{"formula": "trigonal selenium", "sg": "P3_121", "case": "+2% biaxial strain in the (0001) plane", "xc": "HSE06", "computed band gap [eV]": 1.3, "experiment": "unstrained Se (hexagonal, P3121): band gap = 1.74 eV (300 K, direct)"}